Simulation summary

Formula  Space group  System  Method  Remark  Result
Y4InS3  I4/mmm  -  DFT-r2SCAN  -  mass per unit volume 5.010 g/cm3; average distance from each atom to its closest neighbor 2.823 Å; lattice parameter a 5.734 Å; lattice constant c 11.43 Å; average distance from S to its 6 nearest neighbors 2.854 Å
ZrW2MoS8  Cm  neutral lithium interstitial (Li_i), 24-atom cell  HSE06+D3(BJ)  doubtful: the cells may differ in a second way, such as a distortion that only some of them made, so their differences needn't come from the stated change  mean density of states in a window of roughly ±0.4 eV centred on E_F 0.116 states/eV per atom
Sr2Au4Al3Ge  P-4m2  arsenic replacing germanium (As_Ge), 1 in 4  DFT-r2SCAN  -  energy of substitution -0.1 eV
LaYCu2Si2  P-3m1  -  PET-OMat-S (machine-learned potential)  -  C44 56.57 GPa; isotropic Poisson ratio (VRH) 0.249; speed of sound (longitudinal, polycrystalline) 5.248 km/s; aggregate shear-wave velocity V_S 3.033 km/s; elastic Debye temperature θ_D 369.9 K
CuSn2GaO4  C2/m  (100) surface, 16.9 Å film  DFT (LDA)  -  electron affinity χ 3.4 eV
Ga3Al2NP4(010)  Cm  5.6 Å film  SevenNet-0 (machine-learned potential)  -  γ_surf 0.7 J m⁻²
TbAgTe2(100)  P-421m  6.9 Å film  DFT-HSE06  not the ground state  largest on-site spin moment 5.929 μB
CdZn2S3(10-10)  P31m  11.7 Å film  SG4  -  electron affinity χ 3.8 eV
Y3PdAg2(110)  P4/mmm  10.0 Å film  PET-MAD-S 1.6 (machine-learned potential)  -  γ_surf 1.0 J m⁻²
HfWTi2O8  Cmmm  neutral hafnium on the titanium site (Hf_Ti), 24-atom cell  PBEsol+DMFT  -  largest long-lived d-shell local moment in the paramagnetic state 0.178 μB; maximum short-time (τ = 0) d-shell moment 1.225 μB
LaNpAu4Ge4  Cmmm  -  DFT-r2SCAN  -  mean density of states in a window of roughly ±0.4 eV centred on E_F 0.859 states/eV per atom; highest zone-center phonon frequency of the computed cell 276.7 cm-1
YScIrNi(110)  F-43m  6.9 Å film  HISS  -  calculated energy band gap 0.0 eV